Calculated properties

1. wurtzite ZnO (P63mc), Cu on Zn's site next to N on O's site, charge -1, C3v symmetry, local vibrational mode: the highest of 2, 2-fold degenerate: RPBE at r2SCAN's lattice (remark: its lab check passed, but had no case like this; may lie within the host's longitudinal optical band) harm. freq. 613 cm⁻¹
2. one Cl atom on free-standing monolayer H-phase WSe<sub>2</sub> with the closest cross-face pair of Se vacancies, at the landing position: HSE06-D3(BJ) on r2SCAN+rVV10 geometries total magnetization 1 Bohr magnetons, computed band gap at Γ for a periodic sheet of 79 atoms 1.02 eV
3. ZnSe (F-43m) with Cl on 3.12% of the Se sites (6.9×10²⁰ cm⁻³), periodic array of neutral dopants, at the undoped r2SCAN lattice, no spin-orbit coupling: r2SCAN (remark: not checked against measurements) band velocity at the Fermi surface normalized to the undoped band's (corrected for the dopant array's band folding) 0.97, spectral weight retained by the unfolded band at E<sub>F</sub> 92 %, proportion of the band's wavefunction weight on Cl sites at E = E<sub>F</sub> 2.8 %, Fermi-surface band character from the original atom on the dopant site, before substitution 1.7 %
4. amorphous phase of In-Ga-Zn-O with 1:3:6 cation stoichiometry, Ga atom (bonded to 4 O; 3.60 Å from the defect) at an O vacancy with one H 2.3 Å away (charge -1; as H on metal; the missing O was bonded to 1 Ga and 3 Zn; the metals nearest to the vacant site are Ga at 1.5 Å, Zn at 1.7 Å, Zn at 1.7 Å, Zn at 2.6 Å and In at 3.4 Å): r2SCAN (remark: not checked against measurements; a learned potential made the glass; metals trap two of the electrons, and in HSE06 such forms are almost never as stable as charge +1; without the cell's charged background, about 0.2 eV higher per unit of positive charge; with the core hole its sign may differ) initial-state contribution to the Ga 1s binding energy shift from the average over Ga atoms in the defect-free film -0.06 eV, Ga 1s binding energy shift in the initial-state approximation, relative to the same atom without the defect -0.09 eV
5. surface step SiH<sub>3</sub>CH<sub>3</sub>* → CH<sub>3</sub>* + SiH<sub>3</sub>* on Si-terminated tetragonal MoSi<sub>2</sub>(112) with a preadsorbed CO coverage of 9.7 nm⁻², A = 1.24 nm²: harmonic transition-state theory on RPBE//rev-vdW-DF2 (remark: the layer has a lower arrangement that the search missed; the barrier may be too high, as the path starts above the reactants' lowest state; the surface itself rearranges; counts from the reactant's rearranged layer; the top may be too high, as its layer is in a higher form than the reactant's; may include a further rebuilding of the surface; only an estimate, as no saddle converged) log10 of the reactive uptake coefficient at 300 °C, excluding site blocking by the layer -32.3
6. zircon-type ZrSiO<sub>4</sub>, N at the O position, charge +3, spin 1, about C1 symmetry, nucleus: Zr with 8 O at 2.02 to 2.71 Å, 3.68 Å from the atom with the most spin: r2SCAN on HSE06 geometries (remark: this charge is never the stable one; a lower, rearranged state exists) ⁹¹Zr nuclear quadrupole coupling constant (NQCC) -50.6 MHz, spin density integrated over the atom's Voronoi cell 0.007 electrons
7. amorphous In-Ga-Zn oxide (In:Ga:Zn = 1:4:1), O atom (bonded to 1 In and 2 Ga; 3.98 Å from the defect) at interstitial H (charge -1; as H on metal; nearest metals Ga at 1.8 Å, In at 1.9 Å, Ga at 2.2 Å, Ga at 3.2 Å and Ga at 3.3 Å): r2SCAN (remark: such values missed their lab check; a learned potential made the glass; usually not the lowest form at this charge; includes a lasting rearrangement of the glass) ¹⁷O C_Q 5.35 MHz, quadrupolar asymmetry parameter η<sub>Q</sub> 0.59
8. gaseous TaOF2, name: difluorooxotantalum: binary-encounter-Bethe (BEB) theory on G0W0 levels//ωB97X-D3(BJ) (remark: not checked against measurements) k<sub>ion</sub> (Maxwellian electrons, k<sub>BT</sub> = 2 eV) 1.4e-16 m³/s, k<sub>ion</sub> (Maxwellian electrons, k<sub>BT</sub> = 3 eV) 1.2e-15 m³/s, k<sub>ion</sub> (Maxwellian electrons, k<sub>BT</sub> = 5 eV) 8.2e-15 m³/s, k<sub>ion</sub> (Maxwellian electrons, k<sub>BT</sub> = 10 eV) 4.7e-14 m³/s
9. Mo (Im-3m), cleavage through a sheet of interstitial H in the (100) plane, 5.03 H per nm² or 1 per 2 primitive cells of the plane, neutral cell, cut between atomic planes 1.58 Å apart: PBEsol on rescaled r2SCAN geometries (remark: not checked against measurements; may be of another magnetic state) relaxed cleavage energy (sum over both faces) 6.01 J m-2
10. diamond (C), Sn–B defect pair (Sn<sub>C</sub>–B<sub>C</sub>), charge 0, spin 1/2, about C3v symmetry, nucleus: Sn with 6 C at 1.89 to 2.56 Å and 1 B at 1.94 Å, part of the defect, 1.94 Å from the atom with the most spin: DD-PBE0 on HSE06 geometries (remark: the isotropic part lacks core polarization) ¹¹⁹Sn isotropic hyperfine parameter -1353 MHz, ¹¹⁹Sn dipolar hyperfine coupling T (A∥ = a<sub>iso</sub> + 2T) -428 MHz
11. bare β-Si3N4(0001), reaction Ti(NMe2)3* → Ti(NMe2)2* + NMe2* (further dissociation; following Ti(NMe2)4 → Ti(NMe2)3* + NMe2*; the grafted Ti is bonded to three N of the surface), simulation cell of area 1.50 nm²: r2SCAN+rVV10 (remark: the saddle may be that of another motion; charges from the smooth valence density) Bader charge Q<sub>B</sub> (reacting Si, TS) 3.06 e, Bader charge Q<sub>B</sub> (reacting Ti, TS) 2.03 e
12. a-In-Zn-O (cation ratio In:Zn = 1:2), O atom (bonded to 2 In and 1 Zn; to 3 In and 1 Zn without the defect; 2.79 Å from the defect) at an O vacancy (charge +2; the missing O was bonded to 2 In and 2 Zn; nearest metals Zn at 1.7 Å, In at 2.2 Å, In at 2.3 Å, Zn at 2.9 Å and Zn at 3.2 Å): HSE06 on r2SCAN geometries (remark: such values missed their lab check; a learned potential made the glass) ¹⁷O C_Q 2.79 MHz
13. tetragonal SrTiO<sub>3</sub> (I4/mcm), Ag at the Ti position, charge 0, spin 1/2, about C1 symmetry, nucleus: Ag with 6 O at 1.97 to 2.11 Å, part of the defect and with the most spin: HSE06 (remark: this charge is never the stable one; some of the distortion may be the host's own) spin density integrated over the atom's Voronoi cell 0.370 electrons, s-projected spin magnetization within the atom's PAW sphere -0.003 electrons, p-orbital spin population in the atom's PAW sphere -0.006 electrons, atomic d spin population ρ<sub>d</sub> (PAW sphere) 0.386 electrons
14. clean (001) surface of monoclinic WO<sub>3</sub>, ordered monolayer of the thiol C6HF5S (R-SH → RS* + H*, R = pentafluorophenyl, H* on a surface anion): r2SCAN+rVV10 on rev-vdW-DF2 geometries (remark: this kind of calculation missed its lab check; at one density or more, protons moved, so the layer isn't quite the equation's product) preferred areal density based on per-molecule energy (1.84 versus 3.69) 3.69 molecules/nm²
15. reaction PtCl2(CO)2(g) + Si2Cl6(g) → Pt(SiCl3)Cl(CO)2(g) + SiCl4(g): transition-state theory with Eckart tunneling on r2SCAN-D4//ωB97X-D3(BJ) (remark: not checked against measurements) log10 k<sub>HPL</sub> at 100 °C (k in cm³/molecule/s) -43.5, log10 k<sub>HPL</sub> at 200 °C (k in cm³/molecule/s) -37.7, log10 k<sub>HPL</sub> at 300 °C (k in cm³/molecule/s) -33.8, log10 k<sub>HPL</sub> at 400 °C (k in cm³/molecule/s) -31.1
16. ordered Hf<sub>0.5</sub>Zr<sub>0.5</sub>O<sub>2</sub> (Pc), H–W defect pair (H<sub>i</sub>–W<sub>Hf</sub>), net magnetization 1 μB (q = +2), 2 μB (q = +1), metastable geometry for q = +1: HSE06 (remark: the pair isn't bound at some charges; such values missed their lab check) E<sub>rel</sub> (q = +2, from the q = +1 geometry) 0.93 eV, dimensionless Huang–Rhys coupling constant S for the defect relaxing in charge state +2 from its charge +1 geometry 17, energy of the effective phonon mode at charge +2, 1D configuration coordinate for the +2/+1 transition 47 meV, E<sub>rel</sub> (q = +1, from the q = +2 geometry) 0.94 eV, dimensionless Huang–Rhys coupling constant S for the defect relaxing in charge state +1 from its charge +2 geometry 18, energy of the effective phonon mode at charge +1, 1D configuration coordinate for the +2/+1 transition 46 meV